Mg2InSbO6 (space group R3) / optPBE-vdW (remark: doubtful) / harmonic mean of the directional hole effective masses: 3.461 mₑ
K2LaYO4 (space group P2/m) / SCAN+rVV10 / harmonic mean of the directional hole effective masses: 1.196 mₑ / 50th-percentile optical transition energy: 9.489 eV
NaLiCa2Br6 (space group R3) / r2SCAN meta-GGA / harmonic mean of the directional hole effective masses: 1.121 mₑ
C18H10Cl2O2Se2 (space group P-1), at 4 GPa / r²SCAN+D3(BJ) (remark: doubtful) / harmonic mean of the directional hole effective masses: 4.049 mₑ
ordered Ta1.5Nb0.5O3 (space group P-1), +2.4% uniaxial strain along [100], other dimensions held / DFT (PBEsol) / harmonic mean of the directional hole effective masses: 1.811 mₑ / E_strained − E_unstrained: 6.474 meV atom⁻¹ / uniaxial stress (tension positive): 6.593 GPa
W3Se2Te4 (space group P3m1), +1.6% uniaxial strain along [1-100] / DFT (PBEsol) / harmonic mean of the directional hole effective masses: 0.625 mₑ
MgAl2GeO6 (space group R-3) / r2SCAN meta-GGA / harmonic mean of the directional hole effective masses: 2.225 mₑ / 50th-percentile optical transition energy: 13.11 eV
Ga2SSe2 (space group C2/m), on the lattice of Sc2SSe2 / DFT (PBEsol) (remark: doubtful) / harmonic mean of the directional hole effective masses: 0.555 mₑ
C4O6 (space group P21/c) / rVV10 (remark: doubtful) / harmonic mean of the directional hole effective masses: 5.076 mₑ
ZnNiO2 (space group Pmmm) / LDA+U (remark: doubtful) / harmonic mean of the directional hole effective masses: 0.885 mₑ
Na2UF8 (space group I4/mmm) / MGGAC / harmonic mean of the directional hole effective masses: 4.527 mₑ
ordered Mg0.8Hg0.2S (space group R-3m) / vdW-DF / harmonic mean of the directional hole effective masses: 0.683 mₑ
ZnCN2 (space group R-3m) / TM (remark: doubtful) / harmonic mean of the directional hole effective masses: 0.889 mₑ
ScAgSe2 (space group P-3m1), +2.25% biaxial strain in the (10-10) plane, other dimensions held / r2SCAN meta-GGA / harmonic mean of the directional hole effective masses: 0.321 mₑ / E_strained − E_unstrained: 9.802 meV atom⁻¹ / average in-plane normal stress (+ tensile, − compressive): 3.132 GPa
KYHfTiO6 (space group F-43m) / HSE06 hybrid DFT (remark: doubtful) / harmonic mean of the directional hole effective masses: 1.144 mₑ
Cd7BeSeTe7 (space group R3m) / r2SCAN meta-GGA / harmonic mean of the directional hole effective masses: 0.289 mₑ
PbTiAs2O8 (space group C2/m) / DFT-LDA / harmonic mean of the directional hole effective masses: 0.870 mₑ / 50th-percentile optical transition energy: 6.466 eV
K5AuCl4 (space group C2/m) / r2SCAN meta-GGA / harmonic mean of the directional hole effective masses: 2.137 mₑ
Mg2CdI6 (space group C2/m) / TASK (remark: doubtful) / harmonic mean of the directional hole effective masses: 0.840 mₑ
BeMnSe2 (space group I-42d) / r2SCAN meta-GGA / harmonic mean of the directional hole effective masses: 0.685 mₑ / largest atomic spin magnetic moment: 4.329 Bohr magnetons / 50th-percentile optical transition energy: 6.262 eV
Sc2TaNbO8 (space group Pnc2), at 16 GPa / r2SCAN meta-GGA (remark: doubtful) / harmonic mean of the directional hole effective masses: 0.903 mₑ
C4H8N10O8 (space group P-1), +1.5% biaxial strain in the (001) plane / r²SCAN+D3(BJ) (remark: doubtful) / harmonic mean of the directional hole effective masses: 6.375 mₑ
mercury(I) iodide (space group I4/mmm), at 1 GPa / DFT-LDA / harmonic mean of the directional hole effective masses: 0.423 mₑ
hafnia (space group Pbcn), +1.5% uniaxial strain along [001] / DFT-LDA / harmonic mean of the directional hole effective masses: 3.392 mₑ